Computed values

Au9Cu2Ag in Cmmm by DFT-HSE06 => average volume per atom 16.7 Å³/atom
monoclinic In3Al3GaP2As5 in Cm, monoclinic by DFT-HSE06 => average volume per atom 24.4 Å³/atom
monoclinic GaAlPSb in Cm, monoclinic by DFT-r2SCAN => average volume per atom 24.5 Å³/atom
hexagonal SrNiCuSi in P-6m2, hexagonal by DFT-PBEsol => average volume per atom 18.5 Å³/atom
rhombohedral Hf2AlN in R-3m, rhombohedral by DFT-PBEsol => average volume per atom 15.5 Å³/atom
rhombohedral KLi2LaI6 in R3, rhombohedral by MACE-MPA-0 (machine-learned potential) => average volume per atom 40.1 Å³/atom
Mo3CAs in Cmcm by HISS => average volume per atom 13.2 Å³/atom
β-RbSiH3 by PET-OMAD-S (machine-learned potential) => average volume per atom 17.0 Å³/atom